Relaxed structures from a DFT study of interstitial N in a stack of amorphous Al2O3 between Mo(110) electrodes with 6.2 more O per nm²

They can include metastable forms and reference structures, such as a clean host or a free molecule. Learned potentials proposed many of the starting structures, and made any amorphous part.

A periodic cell (Al66Mo80NO113, net moment 1 μB), relaxed in r2SCAN:
260
Lattice="10.3305 0 0 -0.961 10.8722 0 -0.2995 -0.2662 28.168" pbc="T T T"
Mo 1.633 2.425 0.019
Mo 9.401 2.959 0.029
Mo 8.829 5.802 0.047
Mo 1.004 7.781 0.008
Mo 3.46 9.9 0.045
Mo 6.931 1.096 0.111
Mo 4.281 1.644 0.093
Mo 1.084 5.246 0.112
Mo 0.85 10.578 0.094
Mo 3.614 7.231 0.175
Mo -0.421 9.548 2.133
Mo 7.298 10.152 2.136
Mo 2.978 0.689 2.216
Mo 7.975 2.002 2.216
Mo 5.351 2.708 2.239
Mo 2.715 3.411 2.17
Mo 7.723 4.775 2.195
Mo 5.095 5.415 2.222
Mo 2.465 6.115 2.219
Mo -0.192 6.863 2.238
Mo 7.48 7.505 2.175
Mo 4.867 8.149 2.199
Mo 0.325 1.377 2.254
Mo 0.034 4.061 2.262
Mo 2.184 8.853 2.282
Mo 4.652 10.803 2.25
Mo 9.437 0.352 4.419
Mo 3.926 4.425 4.439
Mo 6.318 6.474 4.42
Mo 1.03 7.842 4.424
Mo 8.702 8.532 4.443
Mo 6.835 1.028 4.47
Mo 4.178 1.698 4.465
Mo 1.526 2.39 4.455
Mo 9.199 3.095 4.459
Mo 6.567 3.728 4.459
Mo 1.268 5.138 4.461
Mo 8.945 5.799 4.475
Mo 3.676 7.152 4.463
Mo 6.079 9.195 4.467
Mo 3.459 9.861 4.475
Mo 0.79 10.542 4.461
Mo 5.096 5.409 6.644
Mo 7.511 7.538 6.64
Mo -0.421 9.558 6.625
Mo 2.991 0.664 6.731
Mo 0.322 1.389 6.671
Mo 8.015 2.008 6.712
Mo 5.398 2.67 6.686
Mo 2.721 3.391 6.657
Mo 0.065 4.086 6.706
Mo 7.732 4.787 6.682
Mo 2.466 6.101 6.674
Mo -0.204 6.833 6.725
Mo 4.886 8.111 6.728
Mo 2.24 8.818 6.728
Mo 7.264 10.219 6.748
Mo 4.682 10.796 6.802
Mo 8.85 5.944 8.768
Mo 6.167 6.201 8.838
Mo 0.995 7.969 8.804
Mo 9.705 0.486 8.877
Mo 4.245 1.622 8.897
Mo 1.628 2.373 8.927
Mo 9.251 3.265 8.877
Mo 6.643 3.578 8.898
Mo 3.947 4.28 8.887
Mo 1.36 5.104 8.879
Mo 8.776 8.73 8.921
Mo 0.921 10.537 8.895
Mo 6.06 8.799 8.958
Mo 3.574 9.722 9.002
Mo 3.602 7.101 9.096
Mo 6.888 1.117 9.219
O -0.334 4.865 10.045
O 7.481 7.423 10.036
O 7.142 10.356 10.061
O 2.668 1.108 10.223
O 1.695 6.672 10.249
O 5.023 0.363 10.315
O -0.01 2.149 10.26
O 2.361 3.849 10.297
O 4.613 5.697 10.288
O 4.538 8.503 10.518
O 6.598 4.275 10.847
O 7.37 1.465 11.386
Al 0.299 6.69 11.481
Al 3.71 0.478 11.738
Al 8.251 -0.104 11.896
Al 2.795 3.34 11.931
Al 5.377 5.17 11.89
Al 7.657 7.409 11.867
Al 7.341 3.105 11.975
Al -0.061 2.237 12.057
O 8.97 6.286 12.05
O 0.465 8.325 12.123
O 8.193 9.073 12.055
O 9.887 0.556 12.308
O 4.056 2.166 12.261
O 5.97 6.86 12.289
O 9.016 3.435 12.463
Al 4.621 8.166 12.454
O 1.275 10.56 12.463
Al -0.488 9.854 12.61
O 3.668 9.938 12.624
O 3.716 4.703 12.703
O 0.907 5.569 12.715
O 3.054 7.362 12.701
O 1.399 2.83 12.884
Al 2.011 8.916 12.865
O 6.156 3.864 13.159
Al 9.57 4.963 13.336
Al 2.491 5.851 13.459
O 6.513 10.47 13.477
Al 4.731 2.828 13.931
Al 4.758 10.433 14.09
O 4.979 8.568 14.205
O 8.138 5.44 14.29
O 5.521 1.32 14.373
O -0.893 9.766 14.408
O 1.648 8.537 14.537
O 3.217 2.346 14.848
Al 1.659 3.218 14.79
O 0.014 4.13 14.8
Al 6.806 4.383 14.836
Al 7.645 9.929 14.839
O 2.203 5.101 15.044
O 7.402 8.155 15.083
O 7.944 3.085 15.374
O -0.328 6.945 15.431
O 5.275 3.668 15.505
Al 0.066 8.689 15.478
O 3.569 10.356 15.521
Al 8.185 6.643 15.564
O 6.141 5.965 15.687
Al 5.623 7.741 15.703
Al 4.353 1.26 15.885
Al 2.756 8.883 15.875
N 7.812 0.23 16.107
Al 0.716 5.612 16.099
O 0.854 2.323 16.206
Al 9.543 3.206 16.247
O 3.845 7.58 16.312
Al 7.164 2.213 16.731
O 1.283 9.233 16.789
Al 5.439 4.764 17.067
O 9.115 9.107 17.064
O 5.694 1.211 17.19
O -0.432 4.701 17.195
O 6.18 8.724 17.213
O 3.234 1.256 17.363
O 1.631 6.439 17.437
O 8.12 6.572 17.361
O 8.825 2.163 17.588
O 6.757 3.783 17.637
Al 5.766 10.465 17.605
Al 1.567 1.669 17.675
O 3.675 4.663 17.731
Al 3.505 6.566 17.727
Al 7.756 8.242 17.775
Al 0.152 9.582 18.016
O 5.295 6.346 18.131
O 4.244 9.908 18.421
Al 8.817 5.298 18.549
Al 4.331 0.584 18.592
O 1.01 0.301 18.666
O 1.62 2.936 18.94
O 7.509 0.317 19.148
Al 1.155 6.87 19.099
Al 2.921 4.111 19.193
O 2.966 7.569 19.235
Al 8.43 1.904 19.267
Al 6.225 6.717 19.549
O 0.341 8.646 19.503
O -0.496 6.443 19.566
O 7.549 8.092 19.563
O 9.268 3.832 19.719
O 2.246 10.399 19.695
O 7.433 5.506 19.773
O 5.099 1.354 19.927
Al 3.464 9.163 19.89
O 2.072 5.474 20.005
Al 0.397 2.999 20.191
O 9.859 1.444 20.349
O 7.207 2.641 20.362
Al 0.635 10.54 20.404
Al 9.163 7.936 20.452
O 3.789 3.496 20.614
Al 6.463 0.376 20.683
O 4.933 6.608 20.756
Al 7.758 4.243 20.907
Al 5.448 2.768 20.981
Al 3.16 6.563 20.959
O 4.739 9.608 21.055
O -0.892 9.763 21.305
O 2.533 8.052 21.686
Al 9.466 0.453 21.814
O 2.008 0.626 21.804
O 1.088 3.474 21.793
O 6.114 4.351 21.827
O 6.88 10.545 21.877
O 5.951 1.473 22.192
Al 2.883 3.774 22.15
O 9.068 7.507 22.234
O 8.858 4.678 22.3
O 3.432 5.456 22.415
Al 5.313 5.866 22.4
Al 5.826 9.153 22.375
O 8.884 2.063 22.536
O 6.254 7.455 22.685
Al -0.382 3.414 22.82
Al -0.994 9.134 23.143
Al 3.001 0.838 23.179
Al 7.292 1.898 23.197
O 3.61 2.569 23.227
Al 8.916 6.106 23.302
Al 2.203 8.523 23.325
O -0.176 0.101 23.494
O 2.855 10.15 23.673
O 0.511 8.577 23.906
O 5.354 9.203 24.126
O 6.994 3.275 24.298
O 0.022 5.784 24.326
O 5.139 5.808 24.305
O 0.149 3.022 24.417
O 7.939 8.969 24.361
O 7.6 6.124 24.46
Al 6.613 7.702 24.524
O 7.314 0.814 24.612
O 2.505 7.286 24.611
Al 0.466 1.249 24.716
O 2.192 1.261 24.743
O 2.564 4.304 24.931
Al 4.168 10.28 24.912
Al 3.491 5.844 25
Al 6.457 4.797 25.066
Al 3.493 2.624 25.153
Al 0.696 7.272 25.213
Al 7.537 10.514 25.204
O 4.811 1.147 25.303
Al 0.816 4.448 25.358
Al 6.283 2.126 25.506
O 5.121 3.562 25.902
O 9.885 0.462 25.996
O 6.584 7.732 26.448
O 1.182 5.985 26.497
O -0.353 8.1 26.491
O 4.172 9.489 26.492
O 4.069 5.909 26.736
O 7.065 4.986 26.819
O 7.336 2.291 26.933
O 0.348 3.477 26.865
O 6.789 10.397 26.904
O 2.949 2.596 26.959
Mo 8.396 7.934 27.893
Mo 5.9 6.369 27.958
Mo 5.696 8.931 27.965
Mo 9.392 0.254 28.063
Mo 3.855 4.235 28.06
Mo 6.226 3.527 28.151

A periodic cell (Al66Mo80NO113), relaxed in r2SCAN:
260
Lattice="10.3305 0 0 -0.961 10.8722 0 -0.2995 -0.2662 28.168" pbc="T T T"
Mo 1.623 2.445 0.011
Mo 9.387 2.969 0.025
Mo 6.508 3.825 0.01
Mo 8.812 5.818 0.041
Mo 0.987 7.799 0
Mo 6.899 1.116 0.118
Mo 4.263 1.668 0.104
Mo 1.063 5.266 0.104
Mo 3.434 9.926 0.072
Mo 0.834 10.601 0.096
Mo 3.592 7.238 0.188
Mo -0.443 9.561 2.134
Mo 7.277 10.167 2.138
Mo 2.949 0.71 2.223
Mo 7.951 2.014 2.221
Mo 2.689 3.43 2.18
Mo 7.699 4.784 2.197
Mo 2.437 6.135 2.226
Mo -0.215 6.876 2.235
Mo 7.46 7.516 2.182
Mo 4.847 8.162 2.208
Mo 0.3 1.391 2.253
Mo 5.326 2.718 2.259
Mo 0.011 4.074 2.262
Mo 5.076 5.436 2.252
Mo 2.162 8.87 2.282
Mo 4.63 10.819 2.26
Mo 9.409 0.365 4.424
Mo 6.295 6.479 4.426
Mo 0.999 7.852 4.426
Mo 8.674 8.543 4.446
Mo 6.811 1.036 4.477
Mo 4.149 1.709 4.471
Mo 1.495 2.4 4.46
Mo 9.171 3.108 4.464
Mo 6.545 3.733 4.47
Mo 3.895 4.433 4.451
Mo 1.235 5.148 4.464
Mo 8.917 5.808 4.479
Mo 3.645 7.164 4.465
Mo 6.053 9.204 4.471
Mo 3.429 9.87 4.475
Mo 0.759 10.552 4.462
Mo 5.063 5.413 6.641
Mo 7.482 7.545 6.644
Mo -0.455 9.562 6.629
Mo 2.961 0.664 6.726
Mo 0.286 1.4 6.669
Mo 7.986 2.017 6.728
Mo 5.375 2.672 6.696
Mo 2.688 3.396 6.656
Mo 0.024 4.097 6.716
Mo 7.702 4.786 6.696
Mo 2.431 6.111 6.668
Mo -0.239 6.841 6.728
Mo 4.859 8.114 6.721
Mo 2.207 8.82 6.725
Mo 7.235 10.227 6.755
Mo 4.658 10.797 6.801
Mo 8.803 5.954 8.785
Mo 6.14 6.206 8.818
Mo 0.962 7.966 8.809
Mo 9.665 0.489 8.883
Mo 4.206 1.617 8.877
Mo 1.571 2.36 8.906
Mo 9.211 3.296 8.916
Mo 6.623 3.562 8.941
Mo 3.93 4.264 8.865
Mo 1.331 5.114 8.868
Mo 8.719 8.753 8.932
Mo 0.879 10.527 8.883
Mo 6.03 8.792 8.964
Mo 3.532 9.699 8.976
Mo 3.563 7.083 9.078
Mo 6.865 1.086 9.218
O -0.326 4.97 10.121
O 7.472 7.383 10.071
O 7.161 10.303 10.104
O 2.616 1.101 10.201
O 1.691 6.665 10.241
O 4.99 0.339 10.281
O -0.047 2.149 10.285
O 2.313 3.845 10.259
O 4.594 5.683 10.273
O 4.505 8.481 10.521
O 6.503 4.143 10.952
Al 0.216 6.537 11.42
O 7.304 1.368 11.48
Al 3.658 0.367 11.636
Al 2.721 3.27 11.853
Al 5.309 5.138 11.867
Al 7.61 7.333 11.901
Al 7.274 10.718 11.951
Al -0.087 2.157 12.074
Al 7.289 3.007 12.054
O 8.903 6.202 12.149
O 3.979 2.066 12.154
O 0.408 8.182 12.15
O 8.108 9.004 12.168
O 9.888 0.47 12.322
O 5.913 6.798 12.301
Al 4.572 8.132 12.389
O 1.233 10.447 12.368
O 8.974 3.34 12.509
O 3.672 4.606 12.65
Al -0.512 9.74 12.598
O 3.656 9.925 12.613
O 0.878 5.453 12.684
O 3.026 7.296 12.692
Al 1.971 8.83 12.81
O 1.4 2.727 12.889
O 6.063 3.789 13.288
Al 9.547 4.867 13.357
Al 2.458 5.77 13.407
O 6.587 10.489 13.638
Al 4.665 2.649 13.679
O 4.968 8.552 14.128
Al 4.784 10.438 14.075
O 5.602 1.344 14.287
O 8.139 5.299 14.401
O -0.861 9.637 14.429
O 1.744 8.649 14.527
Al 1.704 3.177 14.772
O 0.042 4.013 14.782
Al 7.685 9.612 14.761
O 3.352 2.453 14.856
Al 6.769 4.271 14.904
O 7.386 7.873 14.884
O 2.221 5.049 15.02
O -0.165 6.896 15.341
O 7.963 2.986 15.431
Al 8.41 6.593 15.516
Al 5.585 7.552 15.496
Al 0.227 8.669 15.524
O 5.85 5.759 15.58
O 3.768 10.46 15.597
Al 2.924 8.975 15.809
Al 4.664 1.471 15.964
O 5.534 3.345 16.055
Al 0.79 5.56 16.106
O 0.941 2.282 16.238
Al 9.584 3.14 16.248
O 3.86 7.557 16.236
N 7.073 9.923 16.593
O 1.533 9.267 16.819
Al 7.08 2.638 16.939
O 6.138 8.671 16.931
O -0.451 4.696 17.133
O -0.859 8.883 17.051
O 6.054 1.201 17.224
Al 5.532 4.92 17.191
O 8.085 6.651 17.242
O 3.462 1.357 17.43
O 1.683 6.392 17.439
O 8.735 2.136 17.601
Al 7.855 8.393 17.596
Al 1.736 1.671 17.686
Al 3.538 6.65 17.721
O 7.093 4.247 17.773
O 3.808 4.761 17.846
Al 5.882 10.6 17.86
Al 0.392 9.54 18.045
O 5.369 6.548 18.099
Al 8.671 5.289 18.44
O 1.134 0.287 18.627
O 4.396 9.91 18.582
Al 4.338 0.511 18.726
O 1.684 2.97 18.926
Al 1.147 6.835 19.081
Al 2.963 4.153 19.23
O 2.985 7.58 19.231
Al 8.486 1.995 19.342
O 7.6 0.389 19.357
O -0.537 6.464 19.419
O 7.572 8.247 19.399
Al 6.268 6.888 19.552
O 0.413 8.628 19.559
O 9.281 3.852 19.694
O 2.277 10.339 19.71
O 7.473 5.703 19.875
O 5.123 1.367 19.988
O 2.056 5.49 20.029
Al 3.491 9.113 20.056
Al 0.446 3.07 20.176
O 9.958 1.484 20.326
O 7.165 2.814 20.267
Al 9.155 7.935 20.364
Al 0.648 10.536 20.423
O 3.826 3.539 20.64
O 4.953 6.694 20.741
Al 6.481 0.404 20.801
Al 7.76 4.356 20.919
Al 3.179 6.572 20.947
Al 5.483 2.83 21.014
O 4.755 9.666 21.189
O -0.884 9.804 21.265
O 2.611 8.107 21.658
Al 9.514 0.491 21.797
O 2.087 0.616 21.792
O 1.132 3.515 21.79
O 6.131 4.429 21.862
O 6.926 10.584 21.96
O 6.056 1.566 22.205
Al 2.918 3.804 22.191
O 9.062 7.534 22.166
O 8.898 4.721 22.279
O 3.465 5.5 22.401
Al 5.332 5.945 22.409
O 8.934 2.116 22.461
Al 5.877 9.22 22.481
O 6.264 7.514 22.703
Al -0.341 3.461 22.813
Al -0.988 9.161 23.108
Al 3.021 0.847 23.203
Al 7.396 1.951 23.223
O 3.653 2.567 23.217
Al 8.932 6.149 23.28
Al 2.216 8.533 23.317
O -0.104 0.133 23.454
O 2.864 10.149 23.696
O 0.515 8.565 23.857
O 5.397 9.256 24.213
O 7.107 3.32 24.306
O 0.039 5.796 24.291
O 5.158 5.899 24.323
O 7.954 8.991 24.338
O 0.162 3.027 24.406
O 7.623 6.148 24.446
O 7.394 0.873 24.615
O 2.516 7.3 24.597
Al 6.627 7.704 24.559
Al 0.483 1.253 24.725
O 2.215 1.292 24.751
O 2.571 4.328 24.876
Al 6.462 4.813 25.046
Al 3.504 5.864 25.029
Al 4.138 10.261 24.975
Al 3.532 2.663 25.152
Al 0.698 7.277 25.2
Al 7.518 10.506 25.23
O 4.853 1.131 25.319
Al 0.826 4.46 25.348
Al 6.307 2.155 25.477
O 5.124 3.571 25.736
O 9.9 0.433 25.986
O 1.187 5.987 26.472
O 6.599 7.748 26.464
O -0.358 8.1 26.467
O 4.132 9.43 26.521
O 7.027 5 26.814
O 4.06 5.896 26.759
O 7.294 2.317 26.95
O 0.343 3.492 26.853
O 6.754 10.419 26.906
O 2.965 2.639 26.957
Mo 8.384 7.939 27.888
Mo 5.879 6.374 27.971
Mo 5.683 8.939 27.985
Mo 9.37 0.271 28.065
Mo 3.81 4.248 28.145

A periodic cell (Al66Mo80NO113), relaxed in r2SCAN:
260
Lattice="10.3305 0 0 -0.961 10.8722 0 -0.2995 -0.2662 28.168" pbc="T T T"
Mo 1.627 2.446 0.016
Mo 9.388 2.969 0.03
Mo 6.514 3.823 0.02
Mo 8.811 5.818 0.039
Mo 0.987 7.8 0.001
Mo 6.901 1.114 0.122
Mo 4.266 1.67 0.107
Mo 1.067 5.269 0.111
Mo 3.438 9.925 0.066
Mo 0.84 10.605 0.099
Mo 3.593 7.238 0.186
Mo -0.44 9.564 2.135
Mo 7.281 10.17 2.14
Mo 2.954 0.711 2.222
Mo 7.955 2.016 2.224
Mo 2.693 3.434 2.182
Mo 7.703 4.785 2.198
Mo 2.44 6.139 2.227
Mo -0.212 6.879 2.234
Mo 7.464 7.518 2.18
Mo 4.85 8.165 2.204
Mo 0.305 1.395 2.257
Mo 5.33 2.719 2.262
Mo 0.015 4.078 2.263
Mo 5.08 5.439 2.253
Mo 2.166 8.873 2.281
Mo 4.633 10.821 2.259
Mo 9.414 0.371 4.425
Mo 3.901 4.44 4.45
Mo 6.3 6.485 4.422
Mo 1.005 7.858 4.425
Mo 8.681 8.548 4.443
Mo 6.815 1.042 4.475
Mo 4.155 1.714 4.47
Mo 1.501 2.407 4.457
Mo 9.176 3.113 4.465
Mo 6.55 3.738 4.47
Mo 1.24 5.154 4.465
Mo 8.924 5.814 4.478
Mo 3.649 7.169 4.462
Mo 6.059 9.208 4.467
Mo 3.434 9.876 4.471
Mo 0.765 10.558 4.46
Mo 5.069 5.42 6.637
Mo 7.49 7.55 6.637
Mo -0.448 9.57 6.626
Mo 2.968 0.674 6.721
Mo 0.295 1.41 6.667
Mo 7.992 2.029 6.728
Mo 5.382 2.681 6.696
Mo 2.696 3.404 6.657
Mo 0.032 4.107 6.717
Mo 7.71 4.794 6.693
Mo 2.437 6.119 6.667
Mo -0.231 6.85 6.728
Mo 4.864 8.122 6.71
Mo 2.212 8.829 6.719
Mo 7.244 10.238 6.746
Mo 4.665 10.805 6.792
Mo 8.81 5.969 8.782
Mo 6.151 6.215 8.806
Mo 0.973 7.979 8.809
Mo 9.682 0.506 8.874
Mo 4.219 1.624 8.875
Mo 1.587 2.374 8.906
Mo 9.219 3.319 8.914
Mo 6.628 3.588 8.945
Mo 3.936 4.274 8.866
Mo 1.343 5.119 8.874
Mo 6.045 8.799 8.942
Mo 8.726 8.77 8.923
Mo 0.893 10.542 8.879
Mo 3.547 9.714 8.965
Mo 3.566 7.097 9.065
Mo 6.868 1.122 9.21
O -0.314 4.996 10.132
O 7.473 7.396 10.061
O 7.162 10.319 10.078
O 2.635 1.117 10.209
O 1.705 6.673 10.238
O 5.012 0.348 10.265
O -0.033 2.178 10.274
O 2.332 3.84 10.271
O 4.594 5.715 10.256
O 4.535 8.478 10.458
O 6.499 4.205 10.966
O 7.314 1.424 11.422
Al 0.209 6.531 11.406
Al 3.654 0.311 11.636
Al 2.771 3.221 11.85
Al 8.229 -0.109 11.889
Al 5.279 5.197 11.856
Al 7.594 7.349 11.886
Al 7.296 3.05 12.037
Al -0.071 2.178 12.062
O 0.407 8.188 12.105
O 4.011 2.001 12.197
O 8.888 6.218 12.151
O 8.101 9.015 12.169
O 9.887 0.491 12.263
O 5.892 6.855 12.322
Al 4.534 8.227 12.428
O 3.521 9.777 12.449
O 1.18 10.477 12.371
O 8.983 3.353 12.51
Al -0.506 9.765 12.533
O 3.677 4.596 12.624
O 0.862 5.472 12.697
O 3.05 7.268 12.736
Al 1.965 8.83 12.778
O 1.418 2.738 12.892
O 6.069 3.747 13.309
Al 9.538 4.883 13.353
Al 2.463 5.748 13.391
O 6.632 10.557 13.546
Al 4.722 2.559 13.705
O 4.973 8.661 14.192
O 8.121 5.313 14.396
O -0.853 9.653 14.369
O 5.675 1.347 14.469
O 1.723 8.654 14.509
Al 7.709 9.62 14.626
Al 5.13 10.485 14.601
Al 1.706 3.187 14.764
O 0.033 4.038 14.79
O 3.369 2.457 14.867
Al 6.746 4.29 14.908
O 7.385 7.904 14.926
O 2.222 5.047 15.021
O -0.197 6.923 15.393
O 7.94 3.023 15.463
Al 8.382 6.594 15.521
Al 5.583 7.615 15.534
Al 0.186 8.685 15.452
O 5.863 5.825 15.61
O 3.661 10.522 15.732
Al 2.841 9.019 15.823
Al 4.591 1.54 16.04
O 5.52 3.427 16.095
Al 0.788 5.563 16.109
N 6.582 10.202 16.091
O 0.928 2.293 16.23
Al 9.572 3.154 16.25
O 3.874 7.665 16.293
O 1.361 9.235 16.789
O 6.297 8.888 16.948
Al 7.051 2.682 16.971
O 9.194 9.073 17.017
O -0.435 4.691 17.159
Al 5.556 4.976 17.22
O 5.96 1.307 17.333
O 8.101 6.597 17.261
O 1.697 6.404 17.433
O 3.41 1.427 17.488
O 8.718 2.153 17.607
Al 1.689 1.712 17.704
Al 3.553 6.704 17.746
Al 7.824 8.247 17.715
O 7.089 4.269 17.828
Al 5.795 10.634 17.779
O 3.849 4.842 17.913
Al 0.208 9.584 17.995
O 5.429 6.656 18.102
Al 8.684 5.246 18.485
O 4.344 9.926 18.547
O 1.104 0.317 18.63
Al 4.315 0.543 18.738
O 1.653 3.012 18.935
Al 1.141 6.854 19.066
Al 2.953 4.179 19.248
O 2.969 7.598 19.242
O 7.594 0.335 19.282
Al 8.475 1.952 19.336
O -0.539 6.462 19.437
O 7.56 8.203 19.48
O 0.355 8.648 19.486
Al 6.253 6.854 19.634
O 9.264 3.841 19.716
O 2.263 10.36 19.732
O 7.467 5.674 19.919
O 5.112 1.341 20.028
O 2.034 5.509 20.04
Al 3.476 9.133 20.04
Al 0.426 3.063 20.198
O 9.94 1.468 20.332
O 7.166 2.751 20.297
Al 9.168 7.93 20.408
Al 0.636 10.544 20.411
O 3.806 3.527 20.647
Al 6.498 0.383 20.78
O 4.914 6.642 20.757
Al 7.745 4.309 20.943
Al 3.144 6.573 20.978
Al 5.459 2.793 21.054
O 4.773 9.633 21.153
O -0.872 9.777 21.276
O 2.581 8.112 21.666
Al 9.526 0.474 21.813
O 2.044 0.637 21.789
O 1.114 3.511 21.805
O 6.11 4.39 21.876
O 6.937 10.56 21.928
O 6.06 1.521 22.225
Al 2.899 3.793 22.201
O 9.071 7.517 22.192
O 8.88 4.696 22.298
O 3.438 5.488 22.421
Al 5.311 5.912 22.425
O 8.939 2.092 22.48
Al 5.881 9.196 22.462
O 6.264 7.485 22.681
Al -0.351 3.448 22.839
Al -0.989 9.144 23.133
Al 3.007 0.842 23.19
Al 7.397 1.924 23.237
O 3.656 2.553 23.204
Al 8.925 6.127 23.295
Al 2.211 8.531 23.332
O -0.107 0.111 23.47
O 2.857 10.151 23.683
O 0.513 8.559 23.877
O 5.374 9.226 24.183
O 7.116 3.301 24.312
O 0.036 5.777 24.297
O 5.152 5.89 24.324
O 7.937 8.978 24.338
O 0.16 3.01 24.425
O 7.611 6.134 24.45
O 7.391 0.844 24.626
O 2.515 7.291 24.6
Al 6.609 7.687 24.555
Al 0.487 1.238 24.737
O 2.216 1.284 24.744
O 2.569 4.311 24.87
Al 3.496 5.851 25.035
Al 4.141 10.26 24.959
Al 6.458 4.795 25.051
Al 3.537 2.649 25.151
Al 0.699 7.261 25.208
Al 7.528 10.492 25.247
O 4.85 1.126 25.31
Al 0.83 4.447 25.359
Al 6.305 2.144 25.484
O 5.121 3.563 25.718
O 9.911 0.415 25.996
O 1.198 5.975 26.469
O 6.588 7.743 26.457
O -0.366 8.081 26.465
O 4.138 9.439 26.511
O 7.021 4.992 26.814
O 4.059 5.887 26.759
O 0.342 3.49 26.863
O 6.763 10.411 26.916
O 7.295 2.314 26.951
O 2.967 2.635 26.954
Mo 8.38 7.931 27.886
Mo 5.877 6.369 27.97
Mo 5.679 8.935 27.983
Mo 9.373 0.269 28.077
Mo 3.812 4.242 28.15
